Calculated properties

With SCAN, we obtain for AgAsSe2 (R-3m) a formation enthalpy of -0.1 eV per atom. When AgAsSe2 (phase not stated) is measured, the formation enthalpy is -54.4 kJ/mol (298 K, EMF).

Calculations on CdSiP2 (I-42d) with revPBE yield a formation enthalpy of -0.2 eV per atom. In experiments on it, the formation enthalpy is -108.8 kJ/mol.

With RPBE, we obtain for MgAl2O4 spinel (Fd-3m) a formation enthalpy of -2.8 eV per atom. In the lab, it shows a formation enthalpy of -3.428 eV/atom (cubic).

Calculations on GdAlO3 perovskite (Pnma) with r²SCAN+D3 yield a formation enthalpy of -3.6 eV per atom. In the lab, it shows a formation enthalpy of -1785 kJ/mol (perovskite, 298 K).